compound  case  functional  remark  result
amorphous-phase HfF4  ligand transfer F* + AlH(CH3)2 → H* + AlF(CH3)2, which hands H to a top Hf atom (originally bonded to 6 F), 1.39 nm² surface cell  transition-state theory on r2SCAN+rVV10  this method missed its lab check on barriers; a lower path may exist; one site of one small amorphous model; the barrier may be largely the molecule's release from another site; the products lie above the transition state  lg(k/s⁻¹) at 150 °C, reactant already adsorbed -0.7; lg(k/s⁻¹) at 250 °C, reactant already adsorbed 1.8; lg(k/s⁻¹) at 350 °C, reactant already adsorbed 3.5
hydroxylated rutile SnO2(110) with 4.7 terminal and 4.7 bridging OH groups per nm²  reaction OH* + phenol → OPh* + H2O (surface group's replacement), 1.29 nm² surface cell  transition-state theory on HSE06-D3(BJ)//r2SCAN+rVV10  not checked against measurements; sensitive to the slab's thickness  common logarithm of the rate constant in s⁻¹ for the adsorbed reactant to cross the barrier at 100 °C -3.7; common logarithm of the rate constant in s⁻¹ for the adsorbed reactant to cross the barrier at 200 °C -0.2; common logarithm of the rate constant in s⁻¹ for the adsorbed reactant to cross the barrier at 300 °C 2.1; common logarithm of the rate constant in s⁻¹ for the adsorbed reactant to cross the barrier at 400 °C 3.7
H/Si(100)-(2×1) with one H at each end of every dimer  reaction Si-H* + Zr(NMe2)4 → Si-NMe2* + ZrH(NMe2)3 (ligand's swap with surface hydrogen), 1.18 nm² supercell  transition-state theory on HSE06-D3(BJ)//r2SCAN+rVV10  not checked against measurements; the products lie above the transition state  lg(k/s⁻¹) for passage over the barrier from the adsorbed state at 100 °C 3.0; lg(k/s⁻¹) for passage over the barrier from the adsorbed state at 200 °C 5.0; lg(k/s⁻¹) for passage over the barrier from the adsorbed state at 300 °C 6.3; lg(k/s⁻¹) for passage over the barrier from the adsorbed state at 400 °C 7.2
a-SiO2 with 4.1 OH/nm²  reaction O-H* + O-GeI3* → (O)2GeI2* + HI (later ligand exchange; following O-H* + GeI4 → O-GeI3* + HI; the grafted Ge is bonded to one O of the surface), 1.45 nm² surface cell  transition-state theory on HSE06-D3(BJ)//r2SCAN+rVV10  r2SCAN+rVV10 missed its lab check on barriers; one patch of a glass that a learned potential made  log k (base 10, s⁻¹), 100 °C -8.6; log k (base 10, s⁻¹), 200 °C -4.2; log k (base 10, s⁻¹), 300 °C -1.4; log k (base 10, s⁻¹), 400 °C 0.5
H/Ge(110) at a coverage of one H on every top-layer Ge atom  etch step (*Ge)(*GeH)GeBr2 → the surface without it + GeBr2(g) (GeBr2 leaving; once the site has reacted with 1 HBr), 1.36 nm² surface cell  transition-state theory on HSE06-D3(BJ)//r2SCAN+rVV10  r2SCAN+rVV10 missed its lab check on barriers  log10 of the first-order rate constant (s⁻¹) for crossing the reaction barrier at 25 °C -4.9; log10 of the first-order rate constant (s⁻¹) for crossing the reaction barrier at 250 °C 3.3; log10 of the first-order rate constant (s⁻¹) for crossing the reaction barrier at 600 °C 7.7
hydroxylated α-Al2O3(0001) with 15.3 bridging OH/nm²  reaction CoCp(CO)2 → Co(C5H5)(CO)* + CO (neutral ligand's displacement), 1.37 nm² surface cell  transition-state theory on r2SCAN+rVV10  not checked against measurements; a spin crossing wasn't calculated; a structure isn't fully relaxed; its electronic state is in doubt  common logarithm of the rate constant in s⁻¹ for the adsorbed reactant to cross the barrier at 300 °C -1.8; common logarithm of the rate constant in s⁻¹ for the adsorbed reactant to cross the barrier at 400 °C 0.5
2×1 reconstruction of the clean Si(001) surface  reaction SiH3Cl(g) → SiH2Cl* + H* (dissociative adsorption) at neighbouring atoms of two dimers in one row (bare Ge and bare Ge), 2.36 nm² surface cell  transition-state theory on HSE06-D3(BJ)//r2SCAN+rVV10  r2SCAN+rVV10 missed its lab check on barriers; a state with two lone dangling bonds may have a lower, spin-polarized form  common logarithm of the rate constant in s⁻¹ for the adsorbed reactant to cross the barrier at 400 °C 6.5; common logarithm of the rate constant in s⁻¹ for the adsorbed reactant to cross the barrier at 600 °C 7.6
β-Si3N4(0001) with 6.0 NH2 and 6.0 NH per nm²  etch step (*N)2(*NH)Si(CH3) + HF(g) + H2O(g) → (*N)2(*NH)SiF + CH4(g) + H2O(g) (HF replacing CH3, with H2O as the proton's relay), 1.50 nm² cell  transition-state theory on RPBE//r2SCAN+rVV10  r2SCAN+rVV10 missed its lab check on barriers; a proton is already shared or passed in the adsorbed state  log10 of the rate constant in s⁻¹ for passage from the adsorbed state through the TS at 25 °C -20.8; log10 of the rate constant in s⁻¹ for passage from the adsorbed state through the TS at 250 °C -6.6; log10 of the rate constant in s⁻¹ for passage from the adsorbed state through the TS at 600 °C 1.0
bixbyite-structure In2O3(111) surface hydroxylated with 3.4 bridge-bonded OH per nm²  reaction O-H* + SnCl4 → O-SnCl3* + HCl (first ligand exchange), 1.78 nm² surface cell  transition-state theory on HSE06-D3(BJ)//r2SCAN+rVV10  r2SCAN+rVV10 missed its lab check on barriers; a lower path may exist; the products lie above the transition state  common logarithm of the rate constant in s⁻¹ for the adsorbed reactant to cross the barrier at 100 °C -4.1; common logarithm of the rate constant in s⁻¹ for the adsorbed reactant to cross the barrier at 200 °C -0.4; common logarithm of the rate constant in s⁻¹ for the adsorbed reactant to cross the barrier at 300 °C 2.0; common logarithm of the rate constant in s⁻¹ for the adsorbed reactant to cross the barrier at 400 °C 3.7
bare Al(111)  reaction MoOCl4 → MoOCl3* + Cl* (dissociative adsorption), 1.10 nm² cell  transition-state theory on rev-vdW-DF2//r2SCAN+rVV10  r2SCAN+rVV10 missed its lab check on barriers; a lower path may exist; a structure isn't fully relaxed; the saddle may be that of another motion  common logarithm of the rate constant in s⁻¹ for the adsorbed reactant to cross the barrier at 100 °C 11.8; common logarithm of the rate constant in s⁻¹ for the adsorbed reactant to cross the barrier at 200 °C 11.9; common logarithm of the rate constant in s⁻¹ for the adsorbed reactant to cross the barrier at 300 °C 12.0; common logarithm of the rate constant in s⁻¹ for the adsorbed reactant to cross the barrier at 400 °C 12.1
AlN(10-10) slab whose top Al atoms each carry one NH2 and whose top N atoms each carry one H  reaction N-AlH2(NEtMe2)* + NH3 → N-AlH(NH2)(NEtMe2)* + H2 (co-reactant's ligand exchange; following N-H* + AlH3(NEtMe2) → N-AlH2(NEtMe2)* + H2; the grafted Al is bonded to one N and two NH2 of the surface), 0.93 nm² supercell  transition-state theory on rev-vdW-DF2//r2SCAN+rVV10  r2SCAN+rVV10 missed its lab check on barriers; a ligand had already left the adsorbed group, unlike in the equation; the reference surface relaxed to a lower form; the starting fragment isn't quite the equation's  lg(k/s⁻¹) for passage over the barrier from the adsorbed state at 300 °C 7.1; lg(k/s⁻¹) for passage over the barrier from the adsorbed state at 400 °C 7.8
InAs(110) clean surface  reaction PH2C(CH3)3(g) → PHC(CH3)3* + H* (dissociative adsorption; PHC(CH3)3 goes to the In atom and H to the As atom) at two bonded surface atoms (bare In and bare As), 1.57 nm² surface cell  transition-state theory on r2SCAN+rVV10  this method missed its lab check on barriers  common logarithm of the rate constant in s⁻¹ for the adsorbed reactant to cross the barrier at 400 °C 2.5; common logarithm of the rate constant in s⁻¹ for the adsorbed reactant to cross the barrier at 550 °C 4.4; common logarithm of the rate constant in s⁻¹ for the adsorbed reactant to cross the barrier at 700 °C 5.7
RuAl(110) with 1.0 F per nm² on its terrace  etch step *RuF2 + *F → RuF3(g) (the Ru is an adatom, and takes F from the terrace), 1.00 nm² cell  transition-state theory on RPBE//r2SCAN+rVV10  not checked against measurements; a higher saddle may lie on the way; its electronic state is in doubt; r2SCAN+rVV10's magnetism here may be an artefact; the products lie above the transition state  base-10 logarithm of the rate constant over the barrier, in s⁻¹, at 25 °C -1.8; base-10 logarithm of the rate constant over the barrier, in s⁻¹, at 250 °C 4.4; base-10 logarithm of the rate constant over the barrier, in s⁻¹, at 600 °C 7.7
Au(111) clean surface  reaction TiCl4 → TiCl3* + Cl* (dissociative adsorption), 1.16 nm² surface cell  transition-state theory on rev-vdW-DF2//r2SCAN+rVV10  r2SCAN+rVV10 missed its lab check on barriers  common logarithm of the rate constant in s⁻¹ for the adsorbed reactant to cross the barrier at 300 °C 6.0; common logarithm of the rate constant in s⁻¹ for the adsorbed reactant to cross the barrier at 400 °C 6.9
GaF3(01-12) with one added GaF3 unit  ligand transfer F* + Hacac → acac* + HF, which hands acac to the added Ga atom (originally bonded to 6 F), 2.01 nm² cell  transition-state theory on ωB97M-V//r2SCAN+rVV10  r2SCAN+rVV10 missed its lab check on barriers; a bond has opened before the start, over an unknown barrier; a higher saddle may lie on the way; the barrier may be largely the molecule's release from another site  lg(k/s⁻¹) at 150 °C, reactant already adsorbed -4.3; lg(k/s⁻¹) at 250 °C, reactant already adsorbed -1.1; lg(k/s⁻¹) at 350 °C, reactant already adsorbed 1.2